Computed values

formula, symmetry, case, functional, remark, result
α-cristobalite SiO2(101) slab with single (Q3) silanols at a coverage of 4.9 nm⁻², -, "surface O atom (bonded to H and Si, and to Ta of the adsorbate; donating an H bond to O; level with the adsorbate-free surface's top heavy atom) beside intact adsorbed Ta(OMe)5, coverage 0.61 per nm²", HSE06 ΔSCF on r²SCAN+rVV10 geometries, "its lab check passed, but had no case like this", "O 1s BE (vs. E_vac of the adsorbate-free surface, one-point calibration to experiment) 538.99 eV; XPS chemical shift of O 1s from the substrate component 1.04 eV"
gas-phase SiCl3(OAc) fragmentation yielding SiCl3 and OAc, -, -, CCSD(T)//ωB97X-D3(BJ), not checked against measurements, 0 K bond dissociation energy 5.10 eV
"ZrO2:Y,Mo (6.25 and 3.12 cat%, respectively) in the monoclinic P21/c phase", -, "stress-free, one quasi-random Zr29Y2MoO64 cell", HSE06 hybrid DFT, -, "mean static dielectric constant at fixed strain 20.2; lowest eigenvalue of the clamped static dielectric tensor 16.5; median principal value of the static relative permittivity tensor, constant strain 20.9; maximum principal value of the clamped static dielectric tensor (constant strain) 23.1"
polar o-ZrO2 with 6.25% of the cations replaced by Sr and 3.12% of the O sites left vacant as compensation, -, "(111) film at -2% biaxial strain, one quasi-random Zr30Sr2O62 cell, uniform polarization reversal with oxygen crossing the cation planes, through Pbcm", DFT (PBEsol), the same calculation in r2SCAN+rVV10 missed its lab check; real films switch at far lower fields, "intrinsic E_c from the steepest slope of the path (forward) 13.5 MV/cm; ideal coercive field from the steepest point of the switching energy profile, backward 16.0 MV/cm"
[Rh(C3H4N2)(H2O)5]3+ cation in aqueous media, -, "octahedral, singlet, ligand bound by 1 ring N, protonated at ring N; ligand, in any protonation state: imidazole", B3LYP-D4/C-PCM with no outer waters, -, oxygen–hydrogen bond length for the most positive hydrogen 0.976 Å; zero-point energy correction 539.0 kJ/mol; coordination number of rhodium 6
HfSiO4, I41/amd, "F on O's site next to a vacancy of O, charge +3, C1 symmetry, atom: the defect's F, with 2 Hf and 2 O as neighbours", r2SCAN meta-GGA, -, on-site force constant along the stiffest axis (all other atoms fixed) 13.9 eV/Å²; middle eigenvalue of the on-site force-constant matrix with all other atoms held fixed 8.52 eV/Å²; minimum principal value of the onsite force-constant tensor Φ_ii (all other atoms clamped) 2.80 eV/Å²
corundum (aluminum(III) oxide), -, "complex formed by a nitrogen substitutional on oxygen and a magnesium substitutional on aluminum (N_O–Mg_Al), charge 0, spin 1, about C1 symmetry", PBEsol on HSE06 geometries, such values missed their lab check; not corrected for spin contamination, ZFS parameter D (spin-spin only) 32756 MHz; magnitude of the transverse zero-field splitting from dipolar spin-spin coupling alone 443 MHz
Ge(110) with an overlayer of GeO2, -, O atom (bonded to 2 Ge at 1.73 to 1.79 Å with an angle of 134°; 3.4 Å from the defect's centre; 0.6 Å into the amorphous GeO2 from the interface) at a Ge dangling bond (backed by three Ge) (charge -1; 0.5 Å into the Ge from the interface) in a stack, r²SCAN ΔSCF on HSE06 geometries, atoms' shifts narrowly missed their lab check; one small model of the interface, O 1s CLS vs. mean BE inside defect-free a-GeO2 -1.43 eV
amorphous In-Ga-Zn oxide (In:Ga:Zn = 2:1:1), -, "O atom (bonded to 2 In and 2 Ga; 2.31 Å from the defect) at interstitial H (charge +1; as a hydroxyl; nearest metals In at 2.5 Å, In at 2.5 Å, Ga at 2.5 Å, Ga at 2.5 Å and In at 2.9 Å)", r2SCAN meta-GGA, such values missed their lab check; a learned potential made the glass, electric quadrupole coupling constant C_Q of the O-17 nucleus -3.14 MHz; asymmetry parameter η of the electric field gradient tensor 0.68
amorphous Ga-Zn oxide (Ga:Zn = 5:1), -, H on metal at an O vacancy holding two H (charge 0), LAK on r²SCAN geometries, "such values missed their lab check, which had only other elements; a learned potential made the glass; some sites include a lasting rearrangement of the glass", "mean magnitude of the ²H quadrupolar coupling constant C_Q over 16 sites 0.078 MHz; magnitude of the ²H NQCC C_Q, lowest of 16 sites 0.038 MHz; maximum magnitude of the ²H quadrupolar coupling constant C_Q over 16 sites 0.105 MHz; site-to-site variation in the absolute ²H quadrupole coupling constant C_Q (1σ, 16 sites) 0.019 MHz; magnitude of the ²H quadrupole coupling constant C_Q (e²qQ/h), mean of 3 sites bonded to 1 Ga 0.079 MHz; magnitude of the ²H quadrupole coupling constant C_Q (e²qQ/h), mean of 9 sites bonded to 2 Ga 0.077 MHz"
amorphous Ga-Zn oxide (Ga:Zn = 1:1), -, "Ga atom (bonded to 5 O; to 4 O without the defect; 3.79 Å from the defect) at interstitial H (charge -1; as H on metal; nearest metals Ga at 1.5 Å, Zn at 2.1 Å, Ga at 2.7 Å, Zn at 2.9 Å and Ga at 3.1 Å)", LAK on r²SCAN geometries, such values missed their lab check; a learned potential made the glass; usually not the lowest form at this charge, ⁷¹Ga C_Q -6.2 MHz
gaseous Ni(EtCp)(OH), -, name: (ethylcyclopentadienyl)(hydroxo)nickel, binary-encounter-Bethe (BEB) theory on G0W0 levels//ωB97X-D3(BJ), not checked against measurements, 10 eV total electron ionisation (EI) cross-section 0.335 Å²; 12 eV total electron ionisation (EI) cross-section 1.16 Å²; 15 eV total electron ionisation (EI) cross-section 3.20 Å²; 20 eV total electron ionisation (EI) cross-section 7.53 Å²; 30 eV total electron ionisation (EI) cross-section 14.2 Å²; 50 eV total electron ionisation (EI) cross-section 20.3 Å²
"surface reaction of adsorbed SiH4 with adsorbed Br, giving adsorbed SiH3 and HBr, on Si-terminated tetragonal MoSi2(112) carrying 6.5 pre-adsorbed Br per nm²", -, 1.24 nm² cell, harmonic transition-state theory on optB88-vdW//rev-vdW-DF2, "the same calculation in rev-vdW-DF2 missed its lab check on clean surfaces' barriers; the surface itself rearranges; the layer has a lower arrangement that the search missed; the layer rearranges into a higher form than its reference, and a lower one may exist", "log₁₀(k_1/s⁻¹), forward step, per site with θ = 1 for each adsorbed reactant, T = 200 °C -11.0; log₁₀(k_1/s⁻¹), forward step, per site with θ = 1 for each adsorbed reactant, T = 300 °C -6.9; log₁₀(k_1/s⁻¹), forward step, per site with θ = 1 for each adsorbed reactant, T = 400 °C -4.1"
"aqueous Sc(OH)F(H2O)-OSc(OH)2(H2O) + OH⁻ reaction (Sc–O cleavage, Sc2O3 cluster model)", -, "3 further explicit waters, etchant at 1 mol/L, hydrolysis", r²SCAN-D4/SMD//B3LYP-D4, "this method missed its lab check; the change with temperature is unreliable; the metal has fewer neighbors than in many solids, so may react far more easily than its film; the metal may hold too few waters; ωB97M-V's barriers on metals are below measured ones; forms with a further bridge, which can be much lower, were left out", common logarithm of the transition-state theory (TST) rate per bond per second in 1 molar etchant at 80 °C 8.2
"CH4 on the fluorinated anatase TiO2(001) surface (terminal F, 4.7 per nm²)", -, "coverage 0.78 per nm², intact", HSE06-D3//r²SCAN+rVV10, not checked against measurements; the real surface's reconstruction is left out, binding energy to the surface (negative if bound) -0.21 eV
"hydroxylated m-HfO2(001), 7.6 OH nm⁻² in bridging sites", -, "recoil ejection of O from the surface, kick along the outward normal to the O atom, which has 3 O-Hf bonds to the surface and lies 2.22 Å below the highest atom, 1.06 nm² cell at 0 K", r²SCAN molecular dynamics, not checked against measurements, "outward kinetic energy of the emitted oxygen atom far from the surface, estimated for a recoil of 12.76 eV 0.33 eV; outward kinetic energy of the emitted oxygen atom far from the surface, estimated for a recoil of 14.17 eV 2.22 eV"
"GaN:Mg,Ta (16.7 and 8.33 cat%, respectively), layered hexagonal structure with the layers fixed flat", -, "stress-free, one quasi-random Ga36Mg8Ta4N48 cell", r2SCAN meta-GGA, not checked against measurements, cell length a 3.388 Å; c-axis length 4.567 Å
antipolar orthorhombic (Pbca) Hf0.5Zr0.5O2 with Ho on 6.25% of the cation sites and compensating vacancies on 1.56% of the O sites, -, "stress-free, one quasi-random Hf15Zr15Ho2O63 cell", DFT-LDA, not checked against measurements, energy relative to the polar o-phase (Pca2_1) -12.1 meV per formula unit
interfacial diffusion of Au along the Ti-terminated Cu(111)–TiN(111) coincidence boundary, -, "matched at 4:3 surface cells, rotated by 30°, TiN strained by -2.4% and -2.4%", r2SCAN meta-GGA, this method missed its lab check; an idealized interface; may depend on the cell's width, "minimum activation energy over directions, referenced to bulk diffusion -0.33 eV; difference between grain-boundary and bulk activation energies plus segregation energy (lowest-barrier direction) -0.55 eV"
O vacancy with added OH near the interface of SiO2 on Si(001) (model 2), -, 0.8 Å into the Si from interface 1, TASK, one site in one model; a metastable level in HSE06; a lower structure may be missing; the same calculation in HSE06 missed its lab check, "E_t − E_v (0/-1), Si 0.30 eV"
B1 tantalum(IV) carbide, -, "vacancy-mediated indium diffusion on the tantalum sublattice, path: the lowest for long-range travel", r2SCAN meta-GGA, a rival form or path lies close; not checked against measurements, "migration volume ΔV_m = ∂E_m/∂P 7.8 Å³; minimum ∂E_m/∂ε_biax over orientations, (001) plane, tensile strain positive -400 meV/%; dE_m/dε for in-plane biaxial strain, (001) plane (ε > 0 in tension, max. over orientations) -201 meV/%; smallest signed change in migration barrier per unit tensile strain over all orientations, uniaxial stress along [100] -170 meV/%; upper limit over orientations of the slope of hopping barrier versus tensile strain, uniaxial loading along [100] -1 meV/%"
surface-hydroxylated m-ZrO2(-111) (4.5 OH_br/nm²), -, "Cl atom (in Cl3Ti; bonded to Ti, and to Zr of the surface; Cl-Ti 2.38 Å, Cl-surface Zr 2.76 Å) of the adsorbed product of the step O-H* + TiCl4 → O-TiCl3* + HCl, coverage 0.75 per nm²", PBEsol ΔSCF on r²SCAN+rVV10 geometries, "its lab check passed, but had no case like this; the product may have lower forms", "Cl 2p3/2 BE (vs. E_vac of the adsorbate-free surface, one-point calibration to experiment) 203.38 eV"
reaction AlCpCl* → AlCl* + (Cp)* on Al-terminated NiAl(100), -, -, RPBE//rev-vdW-DF2, "this method puts whole depositions too far uphill; an adsorbate's ring lies on the surface, and has nearly left its metal", Δ_rE for separately adsorbed species -1.21 eV
titanium carbosilicide, "P63/mmc, no. 194", "zirconium substitutional on titanium (Zr_Ti), the lowest of the inequivalent sites", r2SCAN meta-GGA, -, net Bader charge of zirconium 1.71 e; magnetic moment on the Zr atom 0 μ_B; relaxation volume ΔV_rel 6.6 Å³; nearest Zr–C separation 2.22 Å; nearest Zr–Si separation 2.76 Å
"surface reaction Al(C2H5)Cl_ads → Al(C2H5)_ads + Cl_ads on RuAl(110), Al/Ru termination", -, -, harmonic transition-state theory on optB88-vdW//rev-vdW-DF2, the same calculation in rev-vdW-DF2 missed its lab check on barriers, "log10 k_f(200 °C) in s⁻¹ 11.4; log10 k_f(300 °C) in s⁻¹ 11.7; log10 k_f(400 °C) in s⁻¹ 12.0; log10 of the site-normalized backward rate constant in s⁻¹ at unit coverages, 300 °C 11.6"
a 5-atom Re cluster on bare TiC(100), -, unreacted with the surface, DFT (PBEsol), the same calculation in r2SCAN+rVV10 missed its lab check, E(heaped or upright) − E(flat-lying) 0.04 eV
gas-phase dissociative electron attachment e⁻ + Ge(dmae)2 → Ge(dmae) + dmae⁻, -, dmae: 2-dimethylaminoethoxo, ωB97M-V//ωB97X-D3(BJ), not checked against measurements, 0 K thermochemical limit for the reaction 2.41 eV
Ga2O3 in the amorphous phase, -, "O atom (bonded to 3 Ga at 1.84 to 2.00 Å) (the highest in coupling of 3 such), defect-free, quenched sample 6", r2SCAN meta-GGA, such values missed their lab check; a learned potential made the glass, electric quadrupole coupling constant C_Q of the O-17 nucleus 6.18 MHz; asymmetry parameter η of the electric field gradient tensor 0.40
elemental rhodium, "Fm-3m, no. 225", "H-O interstitial pair, 108-site supercell", PBEsol on rescaled r²SCAN geometries, not checked against measurements, E_bind for the most energetically favourable geometry found (positive if bound) 0.008 eV
beryllium, "P63/mmc, no. 194", "in shear on (10-10) along [-12-10], other stresses relaxed", r2SCAN meta-GGA, not checked against measurements, engineering shear strain at peak shear stress 14.9 %
second saddle point for aqueous scission of the Si-N bond in Si(NHSiH3)2(NH2)-NHSiH3 by OH⁻ in the presence of N(CH3)4⁺ (silicon nitride cluster model), -, "3 further explicit waters, etchant at 1 mol/L, its parts already together, associative path; at this point: H transfer", B3LYP-D4/C-PCM, -, d(Si–N) for the bond to the leaving group 1.999 Å; magnitude of the imaginary vibrational frequency 844 cm^-1
"atomic N adsorbed on GaN(0001), with H on three in four of the top Ga atoms", -, coverage 0.95 per nm², ωB97M-V//r²SCAN+rVV10, "not checked against measurements; the slab has an unscreened polarization field; at best metastable, as a reacted form is lower in r2SCAN+rVV10; a bond of the surface opens", binding energy to the surface (negative if bound) -1.23 eV; adsorption energy relative to ½ N2 3.78 eV